compound & space group & method & result \\
\hline
Cu₂InBSe₄ & I4̄ & r²SCAN & electronic permittivity 9.33; lowest optical vibration at Γ 60 cm⁻¹; highest vibration at Γ, with the longitudinal shift 531 cm⁻¹; polar coupling factor 1/ε∞ − 1/ε0 0.0224 \\
AgMg₂GaS₄(110) surface & Pmn2₁ & r²SCAN+rVV10 & surface energy 0.6 J/m² \\